Compound & Space group & Theory & Remark & Result \\
\hline
As & Cmce & r2SCAN+SOC & The undoped crystal's own electrons and holes change the coefficient by 10 μV/K or more up to 10¹⁹ per cm³ at 300 K, up to 10¹⁹ at 600 K and up to 10²⁰ at 900 K, and the second set's often at heavier doping and lower temperature too. Those values, of which some even have their sign reversed, hang on the gap, and on giving electrons and holes the same relaxation time. r2SCAN usually makes a gap too narrow. HSE06 gives these bands a gap of 0.28 eV & intrinsic Seebeck coefficient at 300 K -44 μV/K; intrinsic Seebeck coefficient at 600 K -53 μV/K; intrinsic Seebeck coefficient at 900 K -57 μV/K \\
GeSb₂Te₄ & Pbam & r2SCAN+SOC & The undoped crystal's own electrons and holes change the coefficient by 10 μV/K or more up to 10¹⁸ per cm³ at 300 K, up to 10²⁰ at 600 K and up to 10²⁰ at 900 K, and the second set's often at heavier doping and lower temperature too. Those values, of which some even have their sign reversed, hang on the gap, and on giving electrons and holes the same relaxation time. r2SCAN usually makes a gap too narrow. HSE06 gives these bands a gap of 0.38 eV & undoped c-axis Seebeck coefficient at 300 K 125 μV/K; undoped c-axis Seebeck coefficient at 600 K 40 μV/K; undoped c-axis Seebeck coefficient at 900 K -11 μV/K \\
HgMg₃O₄ & Cmmm & r2SCAN+SOC & The undoped crystal's own electrons and holes change the coefficient by 10 μV/K or more up to 10¹⁸ per cm³ at 900 K, and the second set's often at heavier doping and lower temperature too. Those values hang on the gap, and on giving electrons and holes the same relaxation time. r2SCAN usually makes a gap too narrow. HSE06 gives these bands a gap of 2.09 eV & undoped a-axis Seebeck coefficient at 900 K -164 μV/K; intrinsic S_bb(900 K) -692 μV/K; undoped c-axis Seebeck coefficient at 900 K -485 μV/K \\
SnCdGeAsP & P1 & HSE06+SOC & - & intrinsic Seebeck coefficient along the least conductive principal axis at 300 K -92 μV/K; intrinsic Seebeck coefficient along the least conductive principal axis at 600 K -84 μV/K; intrinsic Seebeck coefficient along the least conductive principal axis at 900 K -69 μV/K \\
Ag₂GeS₃ & Cmc2₁ & r2SCAN+SOC & The undoped crystal's own electrons and holes change the coefficient by 10 μV/K or more up to 10¹⁸ per cm³ at 900 K, and the second set's often at heavier doping and lower temperature too. Those values hang on the gap, and on giving electrons and holes the same relaxation time. r2SCAN usually makes a gap too narrow. HSE06 gives these bands a gap of 1.62 eV & undoped a-axis Seebeck coefficient at 600 K -378 μV/K; undoped a-axis Seebeck coefficient at 900 K -290 μV/K; intrinsic S_bb(600 K) -642 μV/K; intrinsic S_bb(900 K) -422 μV/K; undoped c-axis Seebeck coefficient at 600 K -648 μV/K; undoped c-axis Seebeck coefficient at 900 K -437 μV/K \\
zeta-V₂O₅ & C2/m & r2SCAN+SOC & The holes are so heavy that they may hop rather than move in bands, which the calculation assumes & intrinsic Seebeck coefficient at 900 K -590 μV/K \\
Bi₂GeS₄ & R3̄m & r2SCAN+SOC & The undoped crystal's own electrons and holes change the coefficient by 10 μV/K or more up to 10¹⁸ per cm³ at 600 K and up to 10¹⁹ at 900 K, and the second set's often at heavier doping and lower temperature too. Those values hang on the gap, and on giving electrons and holes the same relaxation time. r2SCAN usually makes a gap too narrow. HSE06 gives these bands a gap of 0.73 eV & undoped a-axis Seebeck coefficient at 300 K -361 μV/K; undoped a-axis Seebeck coefficient at 600 K -143 μV/K; undoped a-axis Seebeck coefficient at 900 K -84 μV/K; undoped c-axis Seebeck coefficient at 300 K 732 μV/K; undoped c-axis Seebeck coefficient at 600 K 557 μV/K; undoped c-axis Seebeck coefficient at 900 K 469 μV/K \\
Cd₄Te₃Se & Pmm2 & r2SCAN+SOC & The undoped crystal's own electrons and holes change the coefficient by 10 μV/K or more up to 10¹⁸ per cm³ at 900 K, and the second set's often at heavier doping and lower temperature too. Those values hang on the gap, and on giving electrons and holes the same relaxation time. r2SCAN usually makes a gap too narrow. HSE06 gives these bands a gap of 1.16 eV & undoped a-axis Seebeck coefficient at 600 K -394 μV/K; undoped a-axis Seebeck coefficient at 900 K -268 μV/K; intrinsic S_bb(600 K) -594 μV/K; intrinsic S_bb(900 K) -398 μV/K; undoped c-axis Seebeck coefficient at 600 K -526 μV/K; undoped c-axis Seebeck coefficient at 900 K -349 μV/K \\
BeAg₂GeO₄ & I4̄ & r2SCAN+SOC & The undoped crystal's own electrons and holes change the coefficient by 10 μV/K or more up to 10¹⁹ per cm³ at 900 K, and the second set's often at heavier doping and lower temperature too. Those values, of which some even have their sign reversed, hang on the gap, and on giving electrons and holes the same relaxation time. r2SCAN usually makes a gap too narrow. HSE06 gives these bands a gap of 2.16 eV & undoped a-axis Seebeck coefficient at 600 K -642 μV/K; undoped a-axis Seebeck coefficient at 900 K -443 μV/K; undoped c-axis Seebeck coefficient at 600 K -796 μV/K; undoped c-axis Seebeck coefficient at 900 K -527 μV/K \\
InCdSbS & R3m & r2SCAN+SOC & The undoped crystal's own electrons and holes change the coefficient by 10 μV/K or more up to 10¹⁹ per cm³ at 300 K, up to 10¹⁹ at 600 K and up to 10²⁰ at 900 K, and the second set's often at heavier doping and lower temperature too. Those values hang on the gap, and on giving electrons and holes the same relaxation time. r2SCAN usually makes a gap too narrow. HSE06 gives these bands a gap of 0.04 eV & undoped a-axis Seebeck coefficient at 300 K 79 μV/K; undoped a-axis Seebeck coefficient at 600 K 65 μV/K; undoped a-axis Seebeck coefficient at 900 K 51 μV/K; undoped c-axis Seebeck coefficient at 300 K -95 μV/K; undoped c-axis Seebeck coefficient at 600 K -143 μV/K; undoped c-axis Seebeck coefficient at 900 K -158 μV/K \\
anatase-type TaON & - & r2SCAN+SOC & - & intrinsic Seebeck coefficient at 900 K -275 μV/K \\
BaSrMgAsP & Cmc21 & HSE06+SOC & - & intrinsic Seebeck coefficient at 900 K -381 μV/K \\